crystal	space group	case	theory	remark	Eb of interstitial P to the vacancy (no ZPE, Eb > 0 for attraction) [eV]	ZPE-corrected binding energy of interstitial phosphorus to the vacancy (positive for attraction) [eV]
tantalum heminitride	P3̄1m, no. 162	P trapped at a vacancy of Ta, P next to 5 Ta and 1 N, host N displaced off the lattice sites	r²SCAN	not checked against measurements; the lowest interstitial has a host atom off its site, which may take a high barrier to reach; in the undisturbed crystal it would dissolve less, bind to vacancies more strongly and perhaps move faster	2.38	2.40